{"formula": "initially bare Mo(110), then modified (added Br: 3.6 per nm²)", "case": "recoil ejection of Br from the surface, kick along the outward normal to the Br atom, which has 3 Br-Mo bonds to the surface and is outermost, 0.84 nm² cell at 0 K, one trajectory after a recoil of 4.458 eV", "xc": "r²SCAN molecular dynamics", "attractive force drawing Br back to the surface after 16.5 fs [eV/Å]": 1.84, "attractive force drawing Br back to the surface after 35.34 fs [eV/Å]": 1.80, "attractive force drawing Br back to the surface after 53.53 fs [eV/Å]": 1.48, "attractive force drawing Br back to the surface after 79.4 fs [eV/Å]": 1.05, "attractive force drawing Br back to the surface after 110.61 fs [eV/Å]": 0.59, "attractive force drawing Br back to the surface after 140.23 fs [eV/Å]": 0.32}